Calculated properties

Be2Si9S20 (space group P-42m) by HSE06 => V/N 23.6 Å3/atom
Gd₈Sc₈W₇TeO₄₈ (space group P1) by r2SCAN => V/N 12.4 Å3/atom
ZnSi2As2Se2 (space group P-42m) by r2SCAN+rVV10 => V/N 22.1 Å3/atom
K₃Ni₂SbO₆ (space group P6₃/mcm) by r2SCAN+U => V/N 12.8 Å3/atom
La₂NiIrB₂ (space group P2₁) by PBEsol => V/N 17.7 Å3/atom
Ba₃Lu₂Y₂O₉ (space group R3) by r2SCAN => V/N 16.6 Å3/atom
Y₂Ir₃Ge₅ (space group Ibam) by r2SCAN => V/N 17.9 Å3/atom
ZnCo2O4 (space group P4122) by r2SCAN => V/N 9.8 Å3/atom